Simulation summary

* unpassivated a-HfO2 slab without adsorbates, tetrakis(dimethylamido)hafnium adsorbed on a full inhibitor layer of (dimethylamino)trimethylsilane (bound by SiMe3(NMe2) → SiC3H9* + C2H6N*; 0.8 per nm²), 1.19 nm² supercell, gas pressure 10 Pa: transition-state theory on ωB97M-V//r²SCAN+rVV10 (remark: not checked against measurements; one patch of a glass that a learned potential made; with estimated vibrations) log10 of the equilibrium fractional coverage by the intact molecule at 250 °C, ignoring reactions -0.2
* methylated amorphous SiO2 (a model of SiOCH), with 2.8 Si-CH3 and 1.4 OH per nm², reaction Mo(PhEt)2 → Mo(PhEt)* + PhEt (Mo(PhEt)2 = bis(ethylbenzene)molybdenum), 1.45 nm² cell, gas at 10 Pa: transition-state theory on optB88-vdW//r²SCAN+rVV10 (remark: r2SCAN+rVV10 missed its lab check on sticking probabilities; a higher saddle may lie on the way; a lower path may exist; an approximate top, which may be no true saddle; one patch of a glass that a learned potential made; the saddle covers only part of the step; the saddle may be that of another motion; the slab may have a lower form) log10 of the net rate per site in s⁻¹ at 150 °C, for this reaction in the absence of competing ones -19.5, log10 of the net rate per site in s⁻¹ at 250 °C, for this reaction in the absence of competing ones -15.0, log10 of the net rate per site in s⁻¹ at 350 °C, for this reaction in the absence of competing ones -12.0, log10 of the net rate per site in s⁻¹ at 450 °C, for this reaction in the absence of competing ones -10.0
* amorphous Al2O3 with 7.2 OH per nm², trimethylindium adsorbed on a full inhibitor layer of aniline (bound by aniline + OH* → C6H6N* + H2O; 4.5 per nm²), less one molecule per cell,, 1.11 nm² cell: transition-state theory on r²SCAN+rVV10 (remark: not checked against measurements; one patch of a glass that a learned potential made; the slab has a lower form; with estimated vibrations) Arrhenius activation energy of molecular desorption at 250 °C 1.16 eV, log10 of the pre-exponential factor for molecular desorption in s⁻¹ at 250 °C 20.5, 150 °C rate constant for desorption as the intact molecule, as log10(k/s⁻¹) 6.7, 250 °C rate constant for desorption as the intact molecule, as log10(k/s⁻¹) 9.4, 350 °C rate constant for desorption as the intact molecule, as log10(k/s⁻¹) 11.1
* TiN(111), with a full layer of O in the places of the next N, and H on one O in three, carrying the product of O-H* + Mo(MeCp)(CO)2(NO) → O-Mo(CO)2(NO)* + MeCpH, reaction Mo(CO)2(NO)* + H2 → Mo(CO)(NO)(H2)* + CO, 0.93 nm² cell: r²SCAN+rVV10 (remark: not checked against measurements) adsorbed-product state energy with respect to the isolated reactants 0.95 eV, ΔE_rxn (separated reactants → separated products) 1.18 eV, ΔE_des (gaseous product) 0.23 eV
* Si0.5Ge0.5(100)(2×1) at 1 ML H coverage (one H on each dimer atom), reaction Ge-H* + MoCl5 → Ge-MoCl4* + HCl, 1.22 nm² surface unit cell: optB88-vdW//r²SCAN+rVV10 (remark: not checked against measurements; one random arrangement of the alloy) adsorbed-product state energy with respect to the isolated reactants -0.76 eV, ΔE_rxn (separated reactants → separated products) -0.62 eV, ΔE_des (gaseous product) 0.14 eV
* bare (110) face of tungsten, reaction MoO2(acac)2 → C10H13MoO6* + H* (by C-H scission; MoO2(acac)2 = bis(acetylacetonato)dioxomolybdenum) at a full inhibitor layer of aniline (bound by aniline → C6H6N* + ½ H2; 2.7 per nm²), 1.48 nm² surface unit cell: rev-vdW-DF2//r²SCAN+rVV10 (remark: not checked against measurements) TS energy relative to separated reactants -0.29 eV, E_a from the adsorbed state 1.99 eV, shift of the transition-state energy by the inhibitor, inhibited less uninhibited surface, each at its best site 5.13 eV
* bare (111) face of copper, reaction Ru(EtCp)2 → Ru(EtCp)* + EtCp* (Ru(EtCp)2 = bis(ethylcyclopentadienyl)ruthenium) at a full inhibitor layer of octylphosphonic acid (bound by OctPO3H2 → PC8H18O3* + ½ H2; 5.4 per nm²), 1.48 nm² supercell, gas pressure 10 Pa: transition-state theory on r²SCAN+rVV10 (remark: not checked against measurements; a surface atom is drawn up, over an unknown barrier; from a constrained structure, not a true saddle; the inhibitors move aside, over an unknown barrier; with estimated vibrations) log10(ν / s⁻¹) of the reaction out of the adsorbed state at 250 °C 13.9, log10 of the rate constant from the adsorbed state in s⁻¹ at 250 °C -70.7
* bare (0001) face of cobalt, reaction [C4H9S]* + CoCp2 → C5H5* + [C4H9S]Co(C5H5) (CoCp2 = bis(cyclopentadienyl)cobalt) at a full inhibitor layer of butanethiol (bound by BuSH → C4H9S* + ½ H2; 6.1 per nm²), less one molecule per cell,, 1.47 nm² surface unit cell: r²SCAN+rVV10 (remark: not checked against measurements; a structure isn't fully relaxed; an inhibitor lifts off the surface, over an unknown barrier; from a constrained structure, not a true saddle; its electronic state is in doubt) TS energy relative to separated reactants 2.18 eV, E_a from the adsorbed state 2.71 eV
* Si(110), with one H on each top Si atom, tetrakis(ethylmethylamido)hafnium adsorbed, 1.25 nm² cell: rev-vdW-DF2//r²SCAN+rVV10 (remark: not checked against measurements; crowded by its periodic images) ΔE_ads for the molecularly adsorbed state (negative = stable) -0.73 eV
* hydroxylated monoclinic ZrO2(-111) facet bearing 4.5 bridging OH groups per square nanometer, reaction [C5H7O2]* + Zr(NMe2)4 → NMe2* + [C5H7O2]Zr(NMe2)3* (Zr(NMe2)4 = tetrakis(dimethylamido)zirconium) at a full inhibitor layer of acetylacetone (enol) (bound by Hacac + OH* → C5H7O2* + H2O; 3.0 per nm²), 1.33 nm² surface unit cell: HSE06-D3(BJ)//r²SCAN+rVV10 (remark: not checked against measurements; a higher saddle may lie on the way; an unconfirmed saddle) TS energy relative to separated reactants 1.92 eV, E_a from the adsorbed state 2.62 eV
* amorphous-like RuO2 layer on Ru(0001) with 3.8 surface OH per nm² (modelling Ru's native oxide), reaction Ta(NMe2)5 → C10H29N5Ta* + H* (by C-H scission; Ta(NMe2)5 = pentakis(dimethylamido)tantalum), 1.57 nm² supercell, gas pressure 10 Pa: transition-state theory on r²SCAN+rVV10 (remark: this method missed its lab check on sticking probabilities; one patch of a glass that a learned potential made; other bonds change too; the product can fall back, so it assumes a further step that takes 1 s; with estimated vibrations) log10 of the net rate per site in s⁻¹ at 150 °C, for this reaction in the absence of competing ones -6.4, log10 of the net rate per site in s⁻¹ at 250 °C, for this reaction in the absence of competing ones -5.2, log10 of the net rate per site in s⁻¹ at 350 °C, for this reaction in the absence of competing ones -4.4, log10 of the net rate per site in s⁻¹ at 450 °C, for this reaction in the absence of competing ones -4.6
* bare (0001) face of ruthenium, tricarbonyl(trimethylenemethane)ruthenium adsorbed on a full inhibitor layer of (3-aminopropyl)triethoxysilane (bound by APTES → SiC9H22NO3* + ½ H2; 1.3 per nm²), 1.57 nm² supercell, gas pressure 10 Pa: transition-state theory on rev-vdW-DF2//r²SCAN+rVV10 (remark: not checked against measurements; it binds more strongly between the inhibitors; with estimated vibrations) log10 of the equilibrium fractional coverage by the intact molecule at 250 °C, ignoring reactions -9.9
* bare (110) face of molybdenum, AlCl3 adsorbed on a full inhibitor layer of butanethiol (bound by BuSH → C4H9S* + ½ H2; 5.9 per nm²), less one molecule per cell,, 1.54 nm² surface unit cell: transition-state theory on optB88-vdW//r²SCAN+rVV10 (remark: not checked against measurements; it binds more strongly between the inhibitors; with estimated vibrations) Arrhenius activation energy of molecular desorption at 250 °C 0.57 eV, 150 °C rate constant for desorption as the intact molecule, as log10(k/s⁻¹) 10.1, 250 °C rate constant for desorption as the intact molecule, as log10(k/s⁻¹) 11.4, 350 °C rate constant for desorption as the intact molecule, as log10(k/s⁻¹) 12.3
* bare (111) face of platinum, reaction Ru(acac)3 → Ru(acac)2* + acac* (Ru(acac)3 = tris(acetylacetonato)ruthenium), 1.67 nm² surface unit cell: optB88-vdW//r²SCAN+rVV10 (remark: r2SCAN+rVV10 missed its lab check on barriers; a higher saddle may lie on the way; its electronic state is in doubt; the saddle may be that of another motion) TS energy relative to separated reactants -1.46 eV